With PET-MAD-S 1.6 (machine-learned potential), we obtain for the (10-10) facet of Hf2CH in R-3m (3.8 Å film) a surface energy of 2.39 J/m².

With r2SCAN, we obtain for a (001) slab of indium (about 7 Å thick) (remark: doubtful) a density of states within about 0.2 eV of the Fermi level of 0.333 states/eV per atom.